Calculated properties

| Crystal | System | Functional | Remark | Bond strength (BDE, 0 K) [eV] |
|---|---|---|---|---|
| gas-phase dissociation Sc(OEt)3 → Sc(OEt)2 + OEt | - | r2SCAN-D4//ωB97X-D3(BJ) | not checked against measurements; a structure keeps a stray imaginary mode | 4.65 |
| gas-phase dissociation CoCp(CO)(py) → CoCp(CO) + pyridine | py: pyridine | B2GP-PLYP-D3(BJ)//ωB97X-D3(BJ) | not checked against measurements; the double hybrid and the other functionals disagree; a ground state's spin is unsure; spin-contaminated | -0.05 |
| gas-phase dissociation CoCp(C4H6) → CoCp + 1,3-C4H6 | ligand: butadiene | B2GP-PLYP-D3(BJ)//ωB97X-D3(BJ) | not checked against measurements | 3.35 |
| gas-phase dissociation Cu(nacnac)(OH2) → Cu(nacnac) + H2O | nacnac: N,N'-dimethyl-2,4-pentanediiminato | ωB97M-V//ωB97X-D3(BJ) | not checked against measurements | 0.32 |
| the gas-phase dissociation V(OMe)3 → V(OMe)2 + OCH3 | - | CCSD(T)//ωB97X-D3(BJ) | not checked against measurements | 3.55 |
| gas-phase dissociation GaCl2(iPr-amd) → GaCl2 + iPr-amd | iPr-amd: N,N'-diisopropylacetamidinato | ωB97M-V//ωB97X-D3(BJ) | not checked against measurements | 4.27 |
| the gas-phase dissociation W(CO)5(py) → W(CO)4(py) + CO | py: pyridine | ωB97M-V//ωB97X-D3(BJ) | not checked against measurements | 1.71 |
| gas-phase dissociation AuMe3(PMe3) → AuMe3 + PMe3 | - | CCSD(T)//ωB97X-D3(BJ) | not checked against measurements | 1.85 |